Computed values

Formula & Symmetry & System & Theory & Remark & Result \\
\hline
1T-VSe$_2$ & - & at 0.5 GPa & rVV10 & - & electronic density of states near the Fermi level (within about 0.2 eV) 0.537 states/eV per atom; average electron speed at the Fermi level 2.915 10⁵ m/s; spin polarization near the Fermi level 4.44 %; highest spin moment of any atom 0.807 Bohr magnetons \\
BGa$_2$Sb$_3$As$_6$ & No. 156 & - & rev-vdW-DF2 & - & mean atomic volume 26.2 Å³ per atom \\
Ru$_7$Ge$_3$Si & No. 187 & - & MACE-MPA-0 (machine-learned potential) & - & elastic constant C$_{44}$ 40.98 GPa; Hill-averaged Poisson ratio 0.428; longitudinal wave velocity of the polycrystalline aggregate 5.334 km/s; S-wave velocity of the polycrystalline material 1.886 km/s; elastic-constant Debye temperature T$_D$ 260.5 K \\
MoTaSeTe$_3$ & No. 156 & - & SOGGA & doubtful: it includes the strain energy of another functional's geometry & formation enthalpy -0.39 eV/atom \\
La$_3$AsS$_3$ & No. 11 & - & r2SCAN & - & average electron effective mass 0.34 m₀ \\
C$_8$H$_{18}$N$_4$O$_6$ & No. 14 & - & r2SCAN+D3(BJ) & doubtful & average electron effective mass 4.88 m₀ \\
MgZn$_2$Se$_3$ & No. 164 & - & TPSS & doubtful: it includes the strain energy of another functional's geometry & formation enthalpy -0.74 eV/atom \\
C$_4$H$_{12}$F$_4$O$_2$S$_2$Sn$_2$ & No. 2 & at 3 GPa & r2SCAN+D3(BJ) & - & distance from S to its farthest first-shell neighbor 1.536 Å; change in cell volume -14.49 % \\